DFT results

r²SCAN on r²SCAN+rVV10 geometries gives a surface F atom (bonded to Si, and to Al of the adsorbate; 0.5 Å below the adsorbate-free surface's top heavy atom) beside intact adsorbed AlMe2Cl on α-cristobalite SiO2(101) with 4.9 F per nm² (coverage 0.61 per nm²) a F Bader charge (ground state) of -0.89 e and a Bader charge of F with the core hole (hole charge included) of -0.08 e.
r²SCAN on r²SCAN+rVV10 geometries gives an F atom (bonded to Al of the surface; one of 2 alike) of reacted NF3 (split into NO (with O from the slab, with no bond to the surface) and 3 × F (on Al)) on amorphous Al<sub>2</sub>O<sub>3</sub> with 7.2 F atoms/nm² (0.90 nm⁻² coverage) (remark: one small patch, and a learned potential made the glass; the surface is metastable, as it has a lower form; other products may be lower) a F Bader charge (ground state) of -0.76 e and a full span of initial-state F 1s XPS shifts within the set of like atoms (highest − lowest) of 0.15 eV.
r²SCAN on r²SCAN+rVV10 geometries gives an F atom (in C2H6FSi; bonded to Si, and to Ru of the surface) of reacted SiMe3F (split into C2H6FSi (on Ru) and CH3 (on Ru)) on clean Ru(0001) surface (0.99 nm⁻² coverage) (remark: other products may be lower) a F Bader charge (ground state) of -0.85 e, a Bader charge of F with the core hole (hole charge included) of -0.11 e and a core-hole-induced increase in the adsorbate's Bader electron count (overestimates CT) of 0.55.
r²SCAN on r²SCAN+rVV10 geometries gives an F atom (in F5W; bonded to W, and to 2 Hf of the surface) of reacted WF6 (split into F5OW (with O from the slab, on Hf) and F (on Hf)) on bare, unpassivated (001) surface of the monoclinic polymorph of HfO<sub>2</sub> (0.95 nm⁻² coverage) (remark: the surface is metastable, as it has a lower form; other products may be lower) a F Bader charge (ground state) of -0.73 e, a Bader charge of F with the core hole (hole charge included) of -0.03 e and a core-hole-induced increase in the adsorbate's Bader electron count (overestimates CT) of 0.23.